We ran r²SCAN on ZrTi2N3 in C2/c and found that its heat of formation is -1.9 eV atom⁻¹.